DFT results

Formula & System & Theory & Remark & Alloy formation energy referenced to the corresponding MgFeClBr$_{3}$ and MgFeClI$_{3}$ sheets [meV atom⁻¹] \\
\hline
Mg$_{2}$Fe$_{2}$Cl$_{2}$I$_{5}$Br & atomically thin sheet & HSE06 hybrid DFT & doubtful: it includes the strain energy of another functional's geometry & 0.174 \\